Simulation summary

Compound & System & Theory & Remark & Result \\
\hline
Cl transfer from AlCpCl2* to the surface, AlCpCl2* → AlCpCl* + Cl*, on RuAl(110), Al/Ru-terminated & - & optB88-vdW//rev-vdW-DF2 & this method puts whole depositions too far uphill; an adsorbate's ring lies on the surface, and has nearly left its metal & reaction energy with each species adsorbed separately 0.36 eV \\
a-TiSi$_{2}$O$_{6}$ & reaction Si-O + H2O → Si-OH + H-O of one molecule with one Si-O bond, single site chosen for a low-energy product: bond length 1.64 Å, Si under attack bound to 4 O, departing O bound to 1 Si and 1 Ti with a bond angle of 140° & PBE0-D3(BJ) on r2SCAN+rVV10 geometries & the same calculation in r2SCAN+rVV10 missed its lab check on reaction energies; a learned potential made the glass; the search is unsure in glasses with a metal & reaction energy relative to the gas-phase molecule and the pristine glass (negative = exothermic) -1.14 eV \\